First-principles data

Task: estimate the PET-OMAD-S (machine-learned potential) result for Be2ZnHgS4 in P-42m, tetragonal (-1% isotropic strain within the (001) plane).
Answer: lowest optical phonon at the zone centre (negative if imaginary) 68.13 cm⁻¹